Simulation summary

compound & symmetry & system & method & result \\
\hline
ε-W₂C & - & wavelength: 633, thickness: 10 & PBEsol & CIE b* 1; CIELAB chroma C*_ab 1; solar-weighted absorptance of a planar surface 39 %; light transmittance τ_v of a layer of thickness 10 nm under daylight illumination 21 %; width of the photon-energy interval showing hyperbolic behaviour 0.00 eV; reflectance difference between polarizations at 633 nm 2 points \\
Sc₅S₇ & C2/m, monoclinic & wavelength: 633, thickness: 10 & PBEsol & CIE b* -9; CIELAB chroma C*_ab 9; solar-weighted absorptance of a planar surface 70 %; light transmittance τ_v of a layer of thickness 10 nm under daylight illumination 61 %; width of the photon-energy interval showing hyperbolic behaviour 0.47 eV; reflectance difference between polarizations at 633 nm 5 points \\
HfTi₅N₅ & Cm, monoclinic & wavelength: 496, thickness: 10 & r²SCAN & CIE b* 6; CIELAB chroma C*_ab 6; solar-weighted absorptance of a planar surface 33 %; light transmittance τ_v of a layer of thickness 10 nm under daylight illumination 26 %; width of the photon-energy interval showing hyperbolic behaviour 0.00 eV; reflectance difference between polarizations at 496 nm 4 points \\
half-Heusler MgPtSb & F-43m & wavelength: 633, thickness: 10 & PBEsol & CIE b* -16; CIELAB chroma C*_ab 19; solar-weighted absorptance of a planar surface 42 %; light transmittance τ_v of a layer of thickness 10 nm under daylight illumination 62 %; width of the photon-energy interval showing hyperbolic behaviour 0.00 eV; reflectance difference between polarizations at 633 nm 0 points \\
InSnBi & I4₁md, tetragonal & wavelength: 555, thickness: 200 & PBEsol & CIE b* -3; CIELAB chroma C*_ab 3; solar-weighted absorptance of a planar surface 53 %; light transmittance τ_v of a layer of thickness 200 nm under daylight illumination 0.00 %; width of the photon-energy interval showing hyperbolic behaviour 0.00 eV; reflectance difference between polarizations at 555 nm 12 points \\
YHfNi & Cmcm, orthorhombic & wavelength: 633, thickness: 10 & r²SCAN+rVV10 & CIE b* 2; CIELAB chroma C*_ab 2; solar-weighted absorptance of a planar surface 45 %; light transmittance τ_v of a layer of thickness 10 nm under daylight illumination 28 %; width of the photon-energy interval showing hyperbolic behaviour 0.00 eV; reflectance difference between polarizations at 633 nm 9 points \\
Zr2CS MAX phase & P63/mmc & wavelength: 633, thickness: 10 & PBEsol & CIE b* 6; CIELAB chroma C*_ab 6; solar-weighted absorptance of a planar surface 46 %; light transmittance τ_v of a layer of thickness 10 nm under daylight illumination 36 %; width of the photon-energy interval showing hyperbolic behaviour 0.00 eV; reflectance difference between polarizations at 633 nm 9 points \\
La₅Sn₂Bi₂ & Cmce, orthorhombic & wavelength: 633, thickness: 10 & PBEsol & CIE b* 3; CIELAB chroma C*_ab 3; solar-weighted absorptance of a planar surface 54 %; light transmittance τ_v of a layer of thickness 10 nm under daylight illumination 28 %; width of the photon-energy interval showing hyperbolic behaviour 0.00 eV; reflectance difference between polarizations at 633 nm 1 points \\